HSE06 hybrid DFT predicts that Th2NiSnN2As2 (P-4m2) (remark: doubtful: it includes the strain energy of another functional's geometry) has a formation energy of -1.10 eV/atom. rev-vdW-DF2 gives Au3CuSn3 (R-3) (remark: doubtful: it includes the strain energy of another functional's geometry) a formation energy of -0.07 eV/atom. GGA-PBEsol predicts that Co3Pt (I4/mmm) has a formation energy of -0.04 eV/atom. PET-MAD-S 1.6 (machine-learned potential) predicts that Ga6AsP5 (C222) has a formation energy of -0.50 eV/atom. PET-OMAD-S (machine-learned potential) predicts that Mg2Al (C2/c) has a formation energy of 0.04 eV/atom. r2SCAN+rVV10 gives IrAg2Cu2Al5 (Cm) a formation energy of -0.27 eV/atom. AM05 predicts that Sr4MgS5 (I4/mmm) (remark: doubtful: it includes the strain energy of another functional's geometry) has a formation energy of -2.08 eV/atom. r2SCAN meta-GGA predicts that Hf5WCo4 (P4/mmm) has a formation energy of -0.29 eV/atom. PET-OMat-S (machine-learned potential) gives SrCaAu2In2 (P-3m1) a formation energy of -0.66 eV/atom. r2SCAN meta-GGA gives Sb3Ga2P2As3 (Cm) (remark: doubtful: it relaxed to a cell whose proportions differ from the given one's by over 8%) a formation energy of -0.01 eV/atom. HSE06 hybrid DFT gives Pb2CdS2Se (C2/m) a formation energy of -0.58 eV/atom. RPA@r2SCAN predicts that Ca2ZnSO6 (R-3) (remark: doubtful: it includes the strain energy of another functional's geometry) has a formation energy of -2.07 eV/atom. GGA-PBEsol predicts that Fe3Pd2Pt4Ni3 (P2/m) has a formation energy of -0.15 eV/atom. SevenNet-l3i5 (machine-learned potential) predicts that Cu5Ag4 (I4/m) has a formation energy of 0.12 eV/atom. rev-vdW-DF2 predicts that SnBi4S7 (Cm) has a formation energy of -0.48 eV/atom. r2SCAN meta-GGA predicts that YFeIn5 (P4/mmm) (remark: not the ground state) has a formation energy of -0.26 eV/atom. GGA-PBEsol predicts that Ni12In2AlGa (I4/mmm) has a formation energy of -0.23 eV/atom. DFT-LDA predicts that MgIrSn2 (Cmcm) (remark: doubtful: it includes the strain energy of another functional's geometry) has a formation energy of -0.32 eV/atom. AM05 gives ScPt2Ga7 (I4/mmm) (remark: doubtful: it includes the strain energy of another functional's geometry) a formation energy of -0.57 eV/atom. GGA-PBEsol gives AgCrTe2 (R-3m) a formation energy of 0.01 eV/atom. GGA-PBEsol predicts that Ba2NiF6 (P-3m1) has a formation energy of -3.15 eV/atom. SG4 predicts that Ca3Au2AgAl3 (P-62m) has a formation energy of -0.50 eV/atom. rev-vdW-DF2 predicts that ZrSnS2Se2 (Cm) (remark: doubtful: it includes the strain energy of another functional's geometry) has a formation energy of -0.92 eV/atom. r2SCAN+rVV10 predicts that ZrSn2S6 (P-31m) (P-31m atomic arrangement with 33% mixed pairs) (remark: doubtful: it includes the strain energy of another functional's geometry) has a formation energy of -0.99 eV/atom.